Calculated properties

[r²SCAN] tetragonal AsFe3N (I4/mcm): plasma frequency = 2.13 eV, rms Fermi velocity = 2.08 ×10⁵ m/s, resistivity times mean free path = 24.7 ×10⁻¹⁶ Ω m², lowest plasma frequency = 1.33 eV, highest plasma frequency = 2.43 eV, resistivity times mean free path along best axis = 20.0 ×10⁻¹⁶ Ω m²
[r²SCAN] cubic CoMgRuTa (F-43m): plasma frequency = 2.27 eV, rms Fermi velocity = 4.03 ×10⁵ m/s, resistivity times mean free path = 40.8 ×10⁻¹⁶ Ω m²
[r²SCAN] Mg6Pt2Ga (Immm): plasma frequency = 4.19 eV, rms Fermi velocity = 5.75 ×10⁵ m/s, resistivity times mean free path = 17.4 ×10⁻¹⁶ Ω m², lowest plasma frequency = 3.68 eV, highest plasma frequency = 4.67 eV, resistivity times mean free path along best axis = 14.3 ×10⁻¹⁶ Ω m²
[r²SCAN+U+rVV10] Tl3Cr2Cl7 (I4/mmm): plasma frequency = 1.67 eV, rms Fermi velocity = 4.13 ×10⁵ m/s, resistivity times mean free path = 90.8 ×10⁻¹⁶ Ω m², lowest plasma frequency = 0.06 eV, highest plasma frequency = 2.05 eV, resistivity times mean free path along best axis = 60.7 ×10⁻¹⁶ Ω m²